{"formula": "polar orthorhombic (Pca21) Hf0.5Zr0.5O2 with La on 18.8% of the cation sites and compensating vacancies on 4.69% of the O sites", "case": "stress-free, one quasi-random Hf13Zr13La6O61 cell, single domain, axis 1 the long one and 3 along the polarization as counted from fluorite", "xc": "r2SCAN+rVV10", "remark": "not checked against measurements; the polar phase is strongly distorted", "C11 [GPa]": 306, "C22 [GPa]": 341, "C33 [GPa]": 331, "C23 [GPa]": 130, "C13 [GPa]": 122, "C12 [GPa]": 135}
{"formula": "β-silicon nitride", "case": "oxygen-for-nitrogen substitution paired with a carbon-for-silicon substitution, charge 0, spin 1/2, on the N site with 3 Si at a mean 1.73 Å, about Cs symmetry, nucleus: N with 1 C at 1.44 Å and 2 Si at 1.77 Å, 1.44 Å from the atom with the most spin", "xc": "r2SCAN on HSE06 geometries", "remark": "the sign means little, as η is near 1", "e²Qq/h (¹⁴N) [MHz]": -3.01}
{"formula": "gas-phase reaction V(O)H3 → V(O)H2 + H", "xc": "PBE0-D3(BJ)", "remark": "not checked against measurements", "bond strength as the dissociation enthalpy at T = 298 K [kJ/mol]": 193.8, "ΔS_rxn at 298 K and 1 bar [J/(mol K)]": 126}
{"formula": "amorphous InGaZnO4 quenched at 270 K/ps", "case": "mean spectrum of 32 random O atoms, free of defects, 1 eV spectral broadening, measured ZnO peak used as the energy calibration standard", "xc": "r2SCAN with half a core hole", "remark": "such values missed their lab check; a learned potential made the glass", "onset energy of the oxygen K-edge NEXAFS spectrum at the 0.25 Mb level [eV]": 531.75, "center of mass of the O K-edge XAS spectrum between 528 and 548 eV [eV]": 538.74, "oxygen K-shell absorption peak energy E_p (only peak) [eV]": 535.7}
{"formula": "wurtzite GaN co-doped with Li (12.5% of cation sites) and Hf (25% of cation sites)", "case": "zero external stress, random alloy modelled by one Ga30Hf12Li6N48 SQS, no domain walls", "xc": "r2SCAN", "remark": "not checked against measurements", "C11 [GPa]": 256, "C12 [GPa]": 117, "C13 [GPa]": 105, "C33 [GPa]": 164, "C44 [GPa]": 76}
{"formula": "reaction CH3NCH2* → CH3NCH* + H* on Si-terminated ZrSi2(021) (axes c < a < b)", "xc": "harmonic transition-state theory on rev-vdW-DF2", "remark": "this method missed its lab check on barriers", "log10 k_fwd (s⁻¹) at 200 °C": 7.1, "log10 k_fwd (s⁻¹) at 300 °C": 8.2, "log10 k_fwd (s⁻¹) at 400 °C": 9.0, "log₁₀(k_−1/s⁻¹), reverse step, per site with θ = 1 for each reacting adsorbate, T = 300 °C": 3.8, "log10 of the reaction probability per gas-surface collision at 300 °C": 0.0}
{"formula": "α-quartz silica", "sg": "P3_221, No. 154", "case": "oxygen self-interstitial paired with a hafnium-for-silicon substitution, defect charge of 0", "xc": "r2SCAN", "Bader partial charge q on one oxygen atom lying 1.0 Å from the defect center [e]": -0.65, "Bader partial charge q on one oxygen atom lying 1.6 Å from the defect center [e]": -0.87, "Bader partial charge q on one oxygen atom lying 2.2 Å from the defect center [e]": -1.42, "Bader partial charge q on one silicon atom lying 2.6 Å from the defect center [e]": 3.23, "⟨q_Bader⟩ over 2 O atoms at 2.6 Å from the defect centre [e]": -1.44, "⟨q_Bader⟩ over 2 O atoms at 2.9 Å from the defect centre [e]": -1.61}
{"formula": "gas-phase reaction Ag(hfac)(SMe2) → Ag(hfac) + Me2S", "case": "hfac: hexafluoroacetylacetonato", "xc": "a collision-limit estimate on PBE0-D3(BJ)", "remark": "not checked against measurements", "log10(k∞,max/s⁻¹) at 200 °C": 4.8, "log10(k∞,max/s⁻¹) at 300 °C": 7.2, "log10(k∞,max/s⁻¹) at 400 °C": 8.9}
{"formula": "cyclo[CCH(O)CHCHCHCH]_ad + O_ad → cyclo[CCH(O)CCHCHCH]_ad + OH_ad on the (111) surface of Mo", "xc": "optB88-vdW//rev-vdW-DF2", "remark": "not checked against measurements", "reaction energy at infinite separation of the adsorbed species [eV]": 0.46}
{"formula": "hydroxylated α-Al2O3(0001), with 15.3 bridging OH per nm²", "case": "band of the O-H stretch of hydrogen-bonded OH bonded to two Al (the 3rd highest in wavenumber of 3 such; one mode per cell) at the reacting site after the step O-H* + SiMe3Cl → O-SiMe3* + HCl, 1.4 nm² cell", "xc": "HSE06-D3(BJ)", "remark": "such values missed their lab check in r2SCAN+rVV10; the product may have lower forms", "wave number (harmonic) [1/cm]": 3795}
{"formula": "HI on (1×1)-H/Ru(0001), H at fcc sites", "case": "non-dissociative adsorption, θ = 0.99 nm⁻²", "xc": "r2SCAN+rVV10", "remark": "not checked against measurements", "adsorption energy (negative if bound) [eV]": -0.26}
{"formula": "gaseous TiCl3(NMe3)", "case": "name: trichloro(trimethylamine)titanium", "xc": "ωB97M-V//ωB97X-D3(BJ)", "remark": "not checked against measurements", "electron affinity E(optimized neutral) − E(optimized anion) [eV]": 1.54}
{"formula": "amorphous ternary oxide containing indium and zinc in a mole ratio of 1 to 5", "case": "O atom (bonded to 4 Zn; 3.87 Å from the defect) at interstitial H (charge +1; as a hydroxyl; nearest metals Zn at 2.4 Å, Zn at 2.4 Å, Zn at 2.4 Å, Zn at 2.5 Å and Zn at 2.5 Å)", "xc": "LAK on r2SCAN geometries", "remark": "such values missed their lab check; a learned potential made the glass", "C_Q(¹⁷O) [MHz]": 2.57}
{"formula": "Cl–Si(100)(2×1) with one Si–Cl bond per dimer atom", "case": "surface Si atom (bonded to Cl and 2 Si, and to C of the adsorbate; 1.9 Å below the adsorbate-free surface's top heavy atom; one of 2 alike) beside reacted CF2 (inserted into a surface Si-Si bond), surface coverage 0.85 nm⁻²", "xc": "PBEsol ΔSCF on r2SCAN+rVV10 geometries", "remark": "other products may be lower", "silicon 2p3/2 ionisation energy referred to the adsorbate-free surface's vacuum level after calibration against a single measured line [eV]": 105.85, "ΔBE(Si 2p3/2) vs. the substrate peak [eV]": 0.84}
{"formula": "amorphous 3:1:2 indium-gallium-zinc oxide", "case": "O atom (bonded to 2 In and 2 Zn; 3.76 Å from the defect) at interstitial H (charge +1; as a hydroxyl; nearest metals In at 2.6 Å, In at 2.7 Å, In at 2.7 Å, Zn at 2.9 Å and Ga at 3.0 Å)", "xc": "r2SCAN", "remark": "not checked against measurements; a learned potential made the glass; the structure isn't a minimum in HSE06; without the cell's charged background, about 0.2 eV higher per unit of positive charge; with the core hole its sign may differ", "initial-state O 1s core-level binding energy shift relative to the O average in the defect-free film [eV]": -0.19, "O 1s binding energy shift without final-state effects, relative to the same atom in the absence of the defect [eV]": 0.01}
{"formula": "Ni(CH3N(CH3)CH2CHN(CH3)CH3)Cl2 adsorbed on Ni-terminated δ-Ni2Si(100) (axes b < a < c)", "xc": "optB88-vdW//rev-vdW-DF2", "remark": "the same calculation in rev-vdW-DF2 missed its lab check; some starts fell apart, so it may be short-lived", "reaction energy of formation from solid nickel and the gases CH4, NH3, HCl and H2 [eV]": 1.71}
{"formula": "decomposition of the OH adsorbate to H and O adatoms on aluminum-terminated Al3Ti(110)", "xc": "optB88-vdW//rev-vdW-DF2", "remark": "not checked against measurements", "reaction energy at infinite separation of the adsorbed species [eV]": -0.81}
{"formula": "hydroxylated β-Ga2O3(010), with 5.8 terminal OH and 5.8 bridging OH per nm², after adsorbing 1.5 HF per nm²", "case": "reaction HF(g) → HF(surface, split or whole), 1.37 nm² cell", "xc": "r2SCAN+rVV10", "remark": "not checked against measurements", "coverage-averaged reaction energy, 0 → this coverage [eV]": -1.51, "coverage-averaged reaction energy, 0.7 nm⁻² → this coverage [eV]": -1.50}
{"formula": "the reaction CH3CH* → CH3* + CH* on Al-terminated Al3Ta(110)", "xc": "r2SCAN+rVV10//rev-vdW-DF2", "remark": "the same calculation in rev-vdW-DF2 missed its lab check", "activation energy from the adsorbed reactant [eV]": 1.42}
{"formula": "isolated slab with 6 metal-atom layers built from bulk P21/c ZrO2 in the (-111) orientation", "case": "bare, doped with 1 Ti for Zr per 44 Å² cell, dopants in the second cation layer", "xc": "LDA on r2SCAN+rVV10 geometries", "remark": "not checked against measurements", "solution energy E_sol referenced to rutile-phase TiO2 and monoclinic ZrO2 [eV per Ti]": 0.411, "change in the vacuum level difference across the slab relative to the undoped slab (surface closer to the dopants minus surface farther away) [eV]": 0.03}
{"formula": "one Cu adatom on freestanding perfect 1H-MoS2 monolayer with the in-plane lattice expanded by 2% biaxially", "case": "at the saddle point for penetration through the sheet", "xc": "r2SCAN+rVV10", "deformation energy of the sheet [eV]": 3.39}
{"formula": "rutile TiO2 with 1 Ge for Ti in 8 formula units", "case": "(110) film clamped to the lattice of IrO2, space group Cm, the ideal rutile cell's axes a ≤ b", "xc": "r2SCAN+rVV10", "remark": "not checked against measurements; for one orientation of the dopants; the cell is polar, so this may be a frozen ferroelectric's response; undoped rutile TiO2 comes out much too soft; includes local shifts around the defects", "polarization P from ionic displacements and formal charges [μC cm⁻²]": 27.6}
{"formula": "t-HfO2 (101) slab in vacuum (P42/nmc, 5 cation layers)", "case": "H2O adsorbed on both surfaces at 6 per 45 Å² each, indexed to lattice parameters 3.6, 3.6 and 5.2 Å", "xc": "r2SCAN+rVV10", "remark": "not checked against measurements; some molecules are loosely bound and turn easily; sensitive to the arrangement of H", "absolute vacuum-level difference between the two surfaces [eV]": 0.01, "ionisation energy change ΔIE from the bare film (bulk band-edge reference, two-face average) [eV]": -2.04}
{"formula": "tantalum nitride", "sg": "P-6m2, No. 187", "case": "isolated [10-10] wire in vacuum, 1.23 nm in diameter,, 56 atoms per unit cell, composition Ta28N28", "xc": "RPBE on rescaled r2SCAN geometries", "remark": "this method missed its lab check on elements' work functions", "electron work function [eV]": 3.91}
{"formula": "the reaction Rh(C2H4)2(Cp)* → Rh(cyclo[CCHCHCHCH])(C2H4)2* + H* on Rh(111) precovered with 10.2 O per nm²", "case": "1.57 nm² cell", "xc": "harmonic transition-state theory on rev-vdW-DF2", "remark": "this method missed its lab check on clean surfaces' barriers; includes a transfer of charge that depends on the cell, and is probably overstated; may be too fast, as any rise to the separated fragments isn't counted", "log10 k_fwd (s⁻¹) at 200 °C": 8.5, "log10 k_fwd (s⁻¹) at 300 °C": 9.2, "log10 k_fwd (s⁻¹) at 400 °C": 9.8}
{"formula": "Si(SiH3)3–Cl + HF reaction in water (Si–Cl cleavage, cluster model of Si following a halogen etch)", "case": "with 3 extra explicit water molecules and 1 M etchant, via an associative route", "xc": "ωB97M-V/SMD//B3LYP-D4", "remark": "this method missed its lab check; rough, as its top isn't a saddle; a lower path may exist", "Gibbs energy of activation at 25 °C taken as the largest increase from the reactants or any preceding minimum [kJ/mol]": 61.2, "log10(k_Eyring/s⁻¹) per bond at 25 °C with 1 mol/L etchant": 2.1, "log_10 of the per-bond second-order Eyring rate constant (M⁻¹ s⁻¹) at 25 °C in the dilute limit": 2.1}
{"formula": "gaseous RuF6", "case": "name: ruthenium hexafluoride", "xc": "binary-encounter-Bethe (BEB) theory on Hartree-Fock orbitals with an ωB97M-V threshold", "remark": "not checked against measurements; its ionization threshold is unsure; Hartree-Fock's electronic state may differ from DFT's", "Maxwellian electron-impact ionization rate coefficient at T_e = 2 eV [m³/s]": 8.8e-18, "Maxwellian electron-impact ionization rate coefficient at T_e = 3 eV [m³/s]": 1.8e-16, "Maxwellian electron-impact ionization rate coefficient at T_e = 5 eV [m³/s]": 2.6e-15, "Maxwellian electron-impact ionization rate coefficient at T_e = 10 eV [m³/s]": 2.7e-14}
{"formula": "O vacancy with one extra H atom near the interface between (001)-oriented bixbyite In2O3 and an amorphous Al2O3 overlayer", "case": "4.7 Å inside the bixbyite In2O3 layer, measured from interface 1", "xc": "HSE06", "remark": "one site in one model; the passivant doesn't stay bonded at the defect; its depth differs with its charge; not checked against measurements", "energy released on capturing an isolated hydrogen atom from vacuum (E_F − E_V = 0 in bixbyite In2O3) [eV]": 4.60, "energy released on binding a free H atom with the Fermi level in the middle of the band gap of bixbyite In2O3 [eV]": 3.30}
{"formula": "reaction Ni(EtCp)* → Ni* + (EtCp)* on Al/Ni-terminated NiAl(110)", "xc": "r2SCAN+rVV10//rev-vdW-DF2", "remark": "this method puts whole depositions too far uphill", "reaction energy at infinite separation of the adsorbed species [eV]": 1.56}